| Compound | Space group | System | Method | IP [eV] |
|---|---|---|---|---|
| MnHP₂O₇ (manganese(III) hydrogen pyrophosphate) | P2₁/c, monoclinic | (001) face, top layer Mn, then HO₄, from the bulk band edges | r2SCAN+U | 8.06 |
| Pb3ZrTi2O9 | Pmm2 | (100) surface, ending in ZrTi2O6 over Pb3O3, from the bulk band edges | DFT-HSE06 | 5.71 |
| L21 Ru₂TiSi | - | (100) face, top layer a half-occupied layer of Ru, then TiSi, from the bulk band edges | DFT-HSE06 | 3.15 |
| Cd₂ZnS₃ | Imm2, orthorhombic | (100) face, top layer Cd₂ZnS₃, then Cd₂ZnS₃, from the bulk band edges | DFT-r2SCAN | 6.24 |